Computed values

formula; symmetry; theory; D(E) averaged from about 0.2 eV below to about 0.2 eV above EF [states/eV per atom]; orientationally averaged unscreened plasma frequency [eV]; bare in-plane plasma frequency ωp,ab [eV]; ωp ∥ c [eV]; direction-averaged ρλ [10⁻¹⁶ Ω m²]; in-plane ρ0 × λ (⊥ c) [10⁻¹⁶ Ω m²]
Au4Cu; I4/mmm; GGA-PBEsol; 0.304; 8.482; 8.625; 8.188; 8.537; 8.157